DFT results

V4TiCoO12 (space group C2) / r2SCAN+U and HSE06 / elastic constant C44 42.6 GPa / elastic constant C55 33.7 GPa / elastic constant C66 46.4 GPa / elastic constant C15 -4.3 GPa / elastic constant C25 -21.9 GPa / elastic constant C35 -18.2 GPa
sodium trithiophosphate (space group Cmc21) / r2SCAN / elastic constant C11 57.2 GPa / elastic constant C12 14.7 GPa / elastic constant C13 19.3 GPa / elastic constant C22 55.4 GPa / elastic constant C23 16.8 GPa / elastic constant C33 56.1 GPa
TaMnLaSrO6 (space group Pc) / r2SCAN+U and HSE06 / elastic constant C46 0.0 GPa
RuBi2CaO6 (space group C2) / r2SCAN and HSE06 / elastic constant C46 -27.5 GPa
LHO (space group P21) / r2SCAN / elastic constant C46 2.9 GPa
Ag2Al2Te3Se (space group C2) / r2SCAN+rVV10 and r2SCAN / elastic constant C11 73.6 GPa / elastic constant C12 44.9 GPa / elastic constant C13 37.1 GPa / elastic constant C22 69.1 GPa / elastic constant C23 45.2 GPa / elastic constant C33 73.6 GPa
CoMnTiGe (space group F-43m) / r2SCAN / elastic constant C11 395 GPa / elastic constant C12 135 GPa / elastic constant C44 136 GPa
MnNiP2O7 (space group C2) / r2SCAN+U and HSE06 / elastic constant C11 243 GPa / elastic constant C12 72.3 GPa / elastic constant C13 101 GPa / elastic constant C22 211 GPa / elastic constant C23 120 GPa / elastic constant C33 214 GPa
Se2S (space group P21) / r2SCAN+rVV10 and r2SCAN / elastic constant C46 -0.3 GPa
La2Se2S (space group Cmc21) / r2SCAN+rVV10 and r2SCAN / elastic constant C44 22.8 GPa / elastic constant C55 34.1 GPa / elastic constant C66 28.4 GPa
AlInMgSe4 (space group I-4) / r2SCAN+rVV10 and r2SCAN / elastic constant C16 0.5 GPa
Mn2Ca11N10 (space group Cm) / r2SCAN and HSE06 / elastic constant C11 124 GPa / elastic constant C12 27.7 GPa / elastic constant C13 33.3 GPa / elastic constant C22 112 GPa / elastic constant C23 37.8 GPa / elastic constant C33 124 GPa
In2BF5 (space group Cm) / r2SCAN+rVV10 and r2SCAN / elastic constant C46 0.6 GPa
FeNd3O6 (space group Cmc21) / r2SCAN+U and HSE06 / elastic constant C11 221 GPa / elastic constant C12 82.2 GPa / elastic constant C13 91.4 GPa / elastic constant C22 216 GPa / elastic constant C23 91.7 GPa / elastic constant C33 264 GPa
Cd(OH)2 (space group Cm) / r2SCAN / elastic constant C46 0.7 GPa
Pr3Si2O7Cl3 (space group P21) / r2SCAN / elastic constant C11 152 GPa / elastic constant C12 62.8 GPa / elastic constant C13 63.3 GPa / elastic constant C22 148 GPa / elastic constant C23 55.6 GPa / elastic constant C33 158 GPa
defect chalcopyrite zinc gallium sulfide / r2SCAN / elastic constant C11 74.9 GPa / elastic constant C12 35.9 GPa / elastic constant C13 40.1 GPa / elastic constant C33 81.7 GPa / elastic constant C44 44.8 GPa / elastic constant C66 44.3 GPa
RuMnTiSb (space group F-43m) / r2SCAN / elastic constant C11 382 GPa / elastic constant C12 137 GPa / elastic constant C44 116 GPa
MnC6N2H4Br2 (space group P21) / r2SCAN+rVV10 and HSE06 / elastic constant C11 31.4 GPa / elastic constant C12 12.2 GPa / elastic constant C13 6.7 GPa / elastic constant C22 47.9 GPa / elastic constant C23 14.0 GPa / elastic constant C33 12.6 GPa
lithium sodalite (Al3Li4Si3O12Cl) / r2SCAN / elastic constant C11 92.8 GPa / elastic constant C12 41.6 GPa / elastic constant C44 46.1 GPa
CuLa3GeSe7 (space group P63) / r2SCAN+rVV10 and r2SCAN / elastic constant C11 101 GPa / elastic constant C12 34.2 GPa / elastic constant C13 41.4 GPa / elastic constant C33 88.5 GPa / elastic constant C44 30.9 GPa
ordered AgIn0.5Ga0.5TeSe (space group C2) / r2SCAN+rVV10 and r2SCAN / elastic constant C46 -0.1 GPa
V3SnO8 (space group Cm) / r2SCAN+U and HSE06 / elastic constant C44 45.7 GPa / elastic constant C55 41.7 GPa / elastic constant C66 40.8 GPa / elastic constant C15 0.7 GPa / elastic constant C25 -0.7 GPa / elastic constant C35 6.2 GPa
VCr2AlO6 (space group R3) / r2SCAN+U and HSE06 / elastic constant C11 397 GPa / elastic constant C12 154 GPa / elastic constant C13 160 GPa / elastic constant C33 385 GPa / elastic constant C44 130 GPa / elastic constant C14 -4.2 GPa